Simulation summary

r2SCAN+D3(BJ) predicts that trigonal Hf4TaSe10 [P-3m1, #164] has a DOS near EF (about ±0.4 eV) of 0.212 states/eV per atom.
LDA predicts that the (100) surface of orthorhombic YScGa [Pnma, #62] (7.6 Å film) has a work function φ of 4.0 eV.
HSE06 predicts that neutral interstitial N in orthorhombic Ru5CuAl6 [Immm, #71] (24-atom cell, from the pure elements) (remark: doubtful: it includes the strain energy of another functional's geometry) has a formation energy E_f of 1.2 eV.
PBEsol predicts that monoclinic MnZn6Ga6 [C2/m, #12] has a DOS near EF (about ±0.4 eV) of 0.428 states/eV per atom, a spin polarization ratio near the Fermi energy of -24.87 % and a highest spin moment of any atom of 2.330 μB.